Simulation summary

formula	space group	functional	result
cesium titanium bismuth hydride (CsTi<sub>2</sub>Bi<sub>2</sub>H)	P4/mmm, No. 123	r2SCAN+rVV10	enthalpy of formation -0.44 eV/atom
CuGe<sub>2</sub>P<sub>2</sub>	I4<sub>1</sub>/amd, No. 141	PBEsol, Reuss's bound at 300 K	PBEsol Reuss bulk modulus K<sub>R</sub> at 300 K 83.8 GPa
Zr<sub>6</sub>PdPb<sub>2</sub> intermetallic	P-62m, No. 189	r2SCAN	calculated electronic band gap 0.00 eV
calcium aluminum silicide (CaAl<sub>2</sub>Si<sub>2</sub>)	P-3m1, No. 164	PBEsol	ρ<sub>calc</sub> 2.42 g cm⁻³; N(E<sub>F</sub>) 0.15 per eV per atom